Calculated properties

We ran r2SCAN+SOC on AuCuAl (No. 40) and found that its mean atomic volume is 14.3 Å^3/atom.